Ba2ZnO2Br2 in #12; OFR2; calculated smallest direct gap: 4.117 eV
OsGaAl in #107; WC (remark: doubtful: the gap is so narrow that the bands may be crossed or inverted); calculated smallest direct gap: 1.213 eV
CuHg2AlTe4 in #121; r²SCANh+SOC; calculated smallest direct gap: 0.791 eV
MgSnSe2 in #166; WC; calculated smallest direct gap: 0.367 eV
ordered Si0.5Ge0.5 in #8, pressure: 3 GPa; LDA; calculated smallest direct gap: 0.926 eV
sodium yttrium sulfide (NaYS2) in #166; GW (G0W0 from r²SCAN); calculated smallest direct gap: 4.775 eV
Ba3P2O2Se6 in #164, under biaxial strain of +1.5% in the (0001) plane; DD-RSH-CAM+SOC; calculated smallest direct gap: 2.662 eV
delafossite AgAlO2 in R-3m, -0.5% biaxial strain in the (0001) plane; HSE06; calculated smallest direct gap: 4.185 eV
Sr3Sc2O5S in #123, under biaxial strain of +0.75% in the (001) plane; M08-HX; calculated smallest direct gap: 6.864 eV
perovskite potassium zinc fluoride, under biaxial strain of -1.5% in the (001) plane; HSE06; calculated smallest direct gap: 8.181 eV
CsRbAu2O4 in #38, pressure: 3 GPa; HSE06; calculated smallest direct gap: 3.799 eV
MgCd3S3Se in P3m1, +2.4% biaxial strain in the (0001) plane, other dimensions held; r²SCAN+D4; calculated smallest direct gap: 1.506 eV
Sc2AlN3 in Immm, at 2 GPa; AM05; calculated smallest direct gap: 1.493 eV
ordered Mg0.25Zn0.75Se in #6; DSH; calculated smallest direct gap: 3.288 eV
Ba2NF in #166; vdW-DF-cx; calculated smallest direct gap: 0.981 eV
BaPdO3 in #182; r²SCAN; calculated smallest direct gap: 2.074 eV